BaAl2O4 in P6322 | r2SCAN | 5p orbital population per Ba atom (occupied states): 5.9 | mean energy of the filled barium 5p states measured from the valence band edge: -10.48 eV | 3p orbital population per Al atom (occupied states): 0.7 | mean energy of the filled aluminum 3p states measured from the valence band edge: -2.86 eV | 2p orbital population per O atom (occupied states): 5.3 | mean energy of the filled oxygen 2p states measured from the valence band edge: -1.82 eV
orthorhombic Sc₃Fe₂Ga₆ in Pnma, orthorhombic | r2SCAN | ΔH_f: -0.49 eV/atom
trigonal CaLaPt₂P₂ in P3̄m1, trigonal | r2SCAN | imaginary dielectric function ε_2 (interband only) at 0.5 eV: 12 | imaginary dielectric function ε_2 (interband only) at 0.75 eV: 20 | imaginary dielectric function ε_2 (interband only) at 1 eV: 28 | imaginary dielectric function ε_2 (interband only) at 1.25 eV: 24 | imaginary dielectric function ε_2 (interband only) at 1.5 eV: 16 | imaginary dielectric function ε_2 (interband only) at 2 eV: 6.8
hexagonal NbNiSn in P6₃/mmc, hexagonal | r2SCAN | avg. Bader vol. (Nb): 15.3 Å3 | avg. Bader vol. (Ni): 14.2 Å3 | avg. Bader vol. (Sn): 19.4 Å3
monoclinic Ba₃Hf₂MoO₉ in C2/m, monoclinic | r2SCAN+U shifted to the HSE06 gap | refractive index at 589 nm for light polarized at 43° to a: 2.22 | n (λ = 589 nm, E at 44° to c): 2.27 | refractive index for 589 nm light polarised at an angle of 4° to the b-axis: 2.27
orthorhombic Y₃Co₂Si₇ in Cmmm, orthorhombic | r2SCAN | Bader partial charge averaged over Y sites: 1.62 e | Bader partial charge averaged over Co sites: -1.11 e | Bader partial charge averaged over Si sites: -0.38 e
orthorhombic Ag₄InGa in Cmcm, orthorhombic | r2SCAN | maximum ρλ over the transport axes: 19.5 ×10⁻¹⁶ Ω m²
monoclinic Sr₈Ag₂Au in C2/m, monoclinic | r2SCAN | average volume per atom: 44.7 Å^3/atom